[r2SCAN+rVV10] CaSe (100) covered by Ti9Se2 (010) (remark: this method failed a lab check: work of separation): work of separation W_sep = 0.92 J/m²
[r2SCAN+rVV10 with HSE06 band edges] film of Ca (111) on Li2CeN2 (0001) (remark: this method failed a lab check: a barrier's change between two metals on one substrate): n-type barrier height = 1.39 eV, p-type barrier height = 1.29 eV
[HSE] Ge (110) on an AlP (110) substrate: VBO (Ge relative to AlP) = 1.79 eV
[r2SCAN+rVV10] Fd-3m NdPt2(100) on I41/a SrZnF4(001): minimum interfacial distance = 2.27 angstrom, interface dipole potential step ΔV = 0.30 eV
[r2SCAN+rVV10] Ta2PdSe6 bilayer: normal stiffness = 60.2 GPa/nm, shear-mode force constant per unit area = 21.9 GPa/nm, gap between the layers' outermost nuclei = 2.393 angstrom
[r2SCAN+rVV10] Tl (0001) on Y2SiO5 (001): interfacial spacing d = 2.54 angstrom
[dielectric-dependent PBE0] amorphous Dy0.6Ga0.4O1.5 on 4H-SiC (remark: a learned potential made the glass; 4f levels left out): calculated band-gap energy of the gate insulator = 5.334 eV
[r2SCAN+rVV10] Ir(111) on Ta2O5(100) (B-type pentoxide structure): interfacial spacing d = 2.05 angstrom
[r2SCAN with HSE06 band edges] MoIr3 on GaN(10-10) (remark: this method failed its lab check): n-type barrier height = 1.35 eV, p-type barrier height = 1.80 eV
[r2SCAN+rVV10] I41md NbP(103) on R-3m Sb(0001): work of separation W_sep = 0.86 J/m², minimum interfacial distance = 2.67 angstrom, work function of NbP minus that of Sb = 0.75 eV
[r2SCAN+rVV10] Fm-3m SrF2(110) on Fm-3m Ag(110) (remark: an idealized interface; this method failed its lab check): frozen-ion inverse interfacial capacitance = 2.7 m²/F, clamped-ion EOT penalty = 0.9 angstrom
[r²SCAN] Ti5Sn3/Ge (100): γ_int = 0.23 J/m²
[r2SCAN+rVV10] R3m GeTe(11-20) on F-43m NbRuSb(110): work of separation W_sep = 2.03 J/m², minimum interfacial distance = 2.53 angstrom, interface dipole potential step ΔV = 0.47 eV
[a dielectric-dependent hybrid + spin-orbit coupling] SrZr0.75Sn0.25O3/LaScO3 heterojunction (substrate: KNbO3(001)): VBO (SrZr0.75Sn0.25O3 relative to LaScO3) = -0.635 eV, calculated band gap E_g of SrZr0.75Sn0.25O3 = 6.437 eV, calculated band gap E_g of LaScO3 = 6.197 eV
[r2SCAN+rVV10] BaTiF6 (10-10) covered by Nb2Se3 (10-1): minimum interfacial distance = 2.36 angstrom, interface dipole potential step ΔV = 0.25 eV
[r²SCAN] crystalline Cr3Zr on a HfO2 substrate, interfacial oxygen 7 nm⁻² (remark: a learned potential made the glass; this method failed its lab check): effective work function = 3.834 eV
[r2SCAN+rVV10] Ag (001) on rutile-structured SiO2 (100) (remark: this method failed a lab check: a work of adhesion's change between two substrates): work of separation W_sep = 0.38 J/m², effective work of adhesion min(W_sep, 2γ_metal) = 0.38 J/m², Young's contact angle = 135 degrees; vs measured: Ag on SiO2: work of adhesion 0.174 J/m² (1373 K, liquid metal, in He-5%H2, sessile drop)
[a dielectric-dependent hybrid + spin-orbit coupling] LaScO3/CaZrO3 heterojunction (substrate: LaSc0.25In0.75O3(001)) (remark: this method failed a lab check: barrier for electrons): CBO (CaZrO3 relative to LaScO3) = -0.585 eV
[a dielectric-dependent hybrid + spin-orbit coupling] LaAl0.25Y0.75O3/LaScO3 heterojunction (substrate: LaScO3(001)) (remark: this method failed a lab check: barrier for electrons): CBO (LaScO3 relative to LaAl0.25Y0.75O3) = -0.551 eV
[r2SCAN+rVV10] c-BN (110) covered by Zr2N2S (10-10): work of separation W_sep = 0.64 J/m², minimum interfacial distance = 1.94 angstrom, interface dipole potential step ΔV = -0.14 eV
[r2SCAN+rVV10 with HSE06 band edges] film of Fe2B (001) on TeO3 (01-12) (remark: this method failed a lab check: a barrier's change between two metals on one substrate): n-type barrier height = -0.18 eV, p-type barrier height = 3.33 eV
[r2SCAN+rVV10 with HSE06 band edges] film of Cu (111) on CaZn2P2 (0001) (remark: this method failed a lab check: a barrier's change between two metals on one substrate): n-type barrier height = 0.68 eV, p-type barrier height = 0.82 eV
[r2SCAN with HSE06 band edges] RhPb2/GaN (000-1) (remark: this method failed its lab check): n-type barrier height = 2.37 eV, p-type barrier height = 0.79 eV
[r2SCAN+rVV10 with HSE06 band edges] CuAu(101) on SnO2-ended BaSnO3(001) (cubic perovskite structure): n-type barrier height = 0.31 eV
[r²SCAN] Mo(110)/4H-SiC(0001) interface with Ge on the Si site, 1.22×10¹⁴ per cm² (remark: an idealized interface; this method failed its lab check on Si and Ge): segregation energy from bulk 4H-SiC = -0.41 eV, change in electron barrier height upon doping = 0.05 eV
[r²SCAN] barium in gold at 550 K: Gibbs free energy of grain boundary segregation = -1.705 eV, grain boundary segregation energy for the lowest-energy site = -1.918 eV, lattice volume expansion per solute atom = 23.330 Å3
[r2SCAN+rVV10] HgCdO2 (100) covered by 1T'-MoTe2 (001) (remark: this method failed a lab check: work of separation): work of separation W_sep = 0.50 J/m²
[r2SCAN+rVV10] Cu (001) on Pt2Si (112): work of separation W_sep = 3.13 J/m², effective work of adhesion min(W_sep, 2γ_metal) = 3.13 J/m², Young's contact angle = 57 degrees, interfacial spacing d = 2.04 angstrom
[HSE] Zn impurity on the Ga site at the Au(001)/GaAs(001) interface, 1.56×10¹⁴ per cm² (remark: an idealized interface; the same calculation in r2SCAN failed its lab check on Si and Ge): segregation energy E_seg from the GaAs interior = -0.87 eV
[r2SCAN+rVV10 with HSE06 band edges] Cu2SiSe3 (010) on a BaMg2As2 (0001) substrate: VBO (Cu2SiSe3 relative to BaMg2As2) = -0.02 eV, CBO (Cu2SiSe3 relative to BaMg2As2) = -0.18 eV
[r²SCAN] LaRh2/GaAs (110): γ_int = -0.17 J/m²
[r2SCAN+rVV10 with HSE06 band edges] Fm-3m CrN(100) on P42/mnm MgF2(101): VBO (CrN relative to MgF2) = 5.83 eV, CBO (CrN relative to MgF2) = -2.19 eV